Simulation summary

rev-vdW-DF2 on r²SCAN+rVV10 geometries gives one CH4 molecule in hydrogen-free silicon oxycarbide glass with 9 atomic percent carbon (simulated as Si42C10O64) (at one cell's bottleneck, in a ring of 10 Si, 1 C and 9 O atoms, centred 2.34 Å from the nearest atom of the undisturbed glass, closest contact H to O 2.04 Å) (remark: not checked against measurements; the glass is a bond-switching model) an ETS − E_gas for permeation (TS: highest point of the easiest path through the glass, gas: free-gas reference state) of 1.36 eV and a diffusion barrier (highest point on the lowest-barrier path through the glass, relative to the lowest-energy site) of 1.73 eV.
r²SCAN+rVV10 gives a free-standing (001) film of 6 cation layers cut from non-polar orthorhombic (Pbcn) ZrO2 (indexed on a 5.0 × 5.6 × 5.2 Å cell, with 2 H2O taken up on each face per 28 Å² cell) (remark: not checked against measurements; the Pbcn crystal isn't quite a minimum; it may have no barrier to the lower form; only metastable) a mean bond distance from surface O to its 3 nearest-neighbor cations of 2.11 Å, a mean Bader charge qB of μ_3-O at the surface of -1.34 e, a mean cation–OH bond distance for 1-fold coordinated OH at the surface of 2.06 Å, a mean Bader charge qB of surface OH ligands bound to 1 metal centre of -0.68 e, an average bond length of surface OH bridging 2 metal atoms of 2.15 Å and a ⟨q_Bader⟩ of μ_2-OH at the surface of -0.69 e.
r²SCAN+rVV10 predicts that the etch step (*O)2SiF2 + HF(g) → (*O)SiF3 + *OH (HF breaking the Si-O back bond; once the site has reacted with 1 HF) on (101)-oriented SiO2 in the alpha-cristobalite phase with 4.9 surface F atoms per nm² (1.63 nm² cell) (remark: not checked against measurements) has an E_ads of the reactant (negative if bound) of -0.27 eV, a product energy relative to the separated reactants of -0.28 eV and a reaction energy E_rxn of product formation at the best site located, referenced to infinitely separated reactants of -0.52 eV.
transition-state theory with Eckart tunneling on r²SCAN-D4//ωB97X-D3(BJ) gives the bimolecular oxidative-addition reaction between Ir(CH2CHCH2)(CO)3(g) and H2O(g) producing IrH(CH2CHCH2)(OH)(CO)3(g) (remark: the same calculation in ωB97M-V missed its lab check on rates; may be far slower at low pressure) a log₁₀[k∞(100 °C)/(cm³ molec⁻¹ s⁻¹)] of -36.7, a log₁₀[k∞(200 °C)/(cm³ molec⁻¹ s⁻¹)] of -31.8, a log₁₀[k∞(300 °C)/(cm³ molec⁻¹ s⁻¹)] of -28.5 and a log₁₀[k∞(400 °C)/(cm³ molec⁻¹ s⁻¹)] of -26.2.
r²SCAN+rVV10 predicts that the reaction [C4H7O]* + Hf(NMe2)4 → NMe2* + [C4H7O]Hf(NMe2)3* (Hf(NMe2)4 = tetrakis(dimethylamido)hafnium) at a full inhibitor layer of butanal (bound by butanal → C4H7O* + H*; 3.8 per nm²) on bare TiSi2(001) in the C54 phase (1.57 nm² cell) (remark: not checked against measurements; other bonds change too; the slab has a lower form) has a reaction energy before product desorption, relative to the separated reactants of -0.07 eV.
ωB97X-D3(BJ) gives the first-order saddle point on the gas-phase protolysis pathway from MoO2F2 + CH3OH to MoO2(CH3O)F + HF (singlet path) an interatomic distance R(Mo-F) of the cleaving bond of 2.23 Å, a Mo-F Mayer bond order (breaking bond) of 0.36, an interatomic distance R(H-O) of the cleaving bond of 1.24 Å, a H-O Mayer bond order (breaking bond) of 0.40, an interatomic distance R(Mo-O) of the incipient bond of 2.01 Å and a Mayer bond order (MBO) of the Mo–O bond being formed of 0.60.
r²SCAN-D4//ωB97X-D3(BJ) predicts that the dissociative attachment process e + CHFI → F + CHI⁻ in the gas phase (remark: not checked against measurements) has a thermodynamic threshold energy at 0 K of 3.18 eV.
DFT (PBEsol) predicts that a Co_i center in bixbyite In2O3 in Ia-3 (in the lowest form on its migration path) (remark: a rival form or path lies close; the supercell may bias an open shell's anisotropy; not checked against measurements) has a lowest principal elastic dipole moment at charge +2 and EF = Ev (positive sign: defect expands the lattice) of 5.8 eV, a middle eigenvalue of the elastic dipole tensor, charge state +2, EF at the valence band maximum (positive for lattice expansion) of 7.6 eV and a maximum principal elastic dipole, charge +2, EF − E_VBM = 0 (positive for expansion) of 10.3 eV.
RPBE//rev-vdW-DF2 predicts that the reaction HCN* → CN* + H* on Rh(111) has an activation barrier relative to the adsorbed reactant of 0.86 eV and an ETS relative to the gas-phase reactant of 0.07 eV.
optB88-vdW//rev-vdW-DF2 gives the elementary step cyclo[CH(SiCl)CHCHCHCH]* → cyclo[CH(Si)CHCHCHCH]* + Cl* over Si-terminated PtSi(011) (lattice parameters b < a < c) (remark: the same calculation in rev-vdW-DF2 missed its lab check; only an estimate, as no saddle converged) an activation barrier relative to the adsorbed reactant of 0.56 eV.
PBE0-D3(BJ)//ωB97X-D3(BJ) gives gaseous Hf(EtCp)(NMe2)2⁻ (singlet, anion of: bis(dimethylamido)(ethylcyclopentadienyl)hafnium) (remark: more diffuse functions might bind the anion more) an E(triplet) − E(singlet) of 0.30 eV.
r²SCAN+rVV10 predicts that a pseudomorphic Ti film on Au(111) (1 monolayer) has a work function (WF) of 4.41 eV, a d_min between first-ML atoms and substrate Au of 2.76 Å, a Bader charge per atom in the first layer of 0.54 e, a magnitude of the Hirshfeld spin moment per top-layer atom of 1.07 Bohr magnetons and an Ed − EF of the surface layer of 1.02 eV.
DFT (PBEsol) gives the band of the bend of H bonded to two Ge (mixed with the bend of GeH bonded to two Ge; the lower in wavenumber of 2 such; one mode per cell) at the reacting site after the step H* + H* → H2(g) (with both atoms from the first of two neighbouring top atoms that aren't dimerised (GeH-H and GeH-H); each site atom also has an outer H) on H-covered Ge(001)-2×1 (2.6 nm² cell) (remark: not checked against measurements; the product may have lower forms; rough, from few k-points) a per-cell infrared absorption intensity summed over x and y in the surface plane of 97 km/mol.
transition-state theory on HSE06-D3(BJ)//r²SCAN+rVV10 with a CCSD(T) cluster correction predicts that the reaction SiCl3* + H* → SiCl2* + HCl(g) (elimination from an adsorbed fragment; the group's Cl leaves with the other site's H, and its Si atom bonds to that site) at neighbouring atoms of two dimers in one row (Ge-SiCl3 and Ge-H) on otherwise H-covered Si(001) with a (2×1) reconstruction (2.36 nm² cell) (remark: not checked against measurements) has a log₁₀ of the first-order rate constant for barrier crossing at 400 °C, in s⁻¹ of -10.0, a log₁₀ of the first-order rate constant for barrier crossing at 600 °C, in s⁻¹ of -4.5, a log₁₀ of the first-order rate constant for barrier crossing at 800 °C, in s⁻¹ of -1.1 and a log₁₀ of the first-order rate constant for barrier crossing at 1000 °C, in s⁻¹ of 1.3.
r²SCAN with semicore states gives an O atom (bonded to 1 In, 1 Ga and 2 Zn at 1.86 to 2.44 Å) in amorphous In-Ga-Zn-O (In:Ga:Zn = 1:3:6) (defect-free, quenched sample 3) (remark: such values missed their lab check; a learned potential made the glass) a C_Q(¹⁷O) of -2.12 MHz.
ωB97M-V//ωB97X-D3(BJ) predicts that the gas-phase dissociation SiF3(OEt)⁺ → SiF3⁺ + OEt (remark: not checked against measurements; a structure keeps a stray imaginary mode) has a ΔE_diss(0 K) of 3.64 eV.